a-InGaZnO₄ (low density, 4.75 g/cc), O atom (bonded to 2 In and 1 Zn; 3.13 Å from the defect) at an O vacancy holding one H (charge -1; as H on metal; the missing O was bonded to 2 In and 1 Zn; nearest metals In at 1.4 Å, In at 2.4 Å, Zn at 2.6 Å, Ga at 3.1 Å and In at 3.7 Å)
functional: DFT-r2SCAN
remark: not checked against measurements; a learned potential made the glass; metals trap two of the electrons, and in HSE06 such forms are almost never as stable as charge +1; without the cell's charged background, about 0.2 eV higher per unit of positive charge; with the core hole its sign may differ
O 1s BE shift (initial state only) vs. mean O BE of the defect-free film: -0.73 eV
ΔE_B(O 1s, initial state) with respect to the same site in the defect-free cell: -0.36 eV